{"formula": "ZrVTi2Si4", "sg": "Pmm2", "xc": "PW91", "remark": "doubtful: it includes the strain energy of another functional's geometry", "E_form [eV per atom]": -0.43}
{"formula": "TaTiO4", "sg": "P-421m", "xc": "PBEsol", "E_form [eV per atom]": -2.97}
{"formula": "Hf3ZrSSe7", "case": "2D form", "xc": "BLYP", "remark": "doubtful: it includes the strain energy of another functional's geometry", "E_form [eV per atom]": -1.41}
{"formula": "CuAlNF", "sg": "P3m1", "xc": "BLYP", "E_form [eV per atom]": -1.48}
{"formula": "BaAl2TiO6", "sg": "I-42m", "xc": "PBEsol", "E_form [eV per atom]": -2.76}
{"formula": "PtNi3Ge4", "sg": "Pm", "xc": "vdW-DF-cx", "remark": "doubtful: it includes the strain energy of another functional's geometry", "E_form [eV per atom]": -0.39}
{"formula": "Li2FeV3O8", "sg": "Cmc21", "xc": "PBE+U", "E_form [eV per atom]": -2.35}
{"formula": "RbKHg2F6", "sg": "P4/mmm", "xc": "SevenNet-l3i5 (machine-learned potential)", "E_form [eV per atom]": -2.01}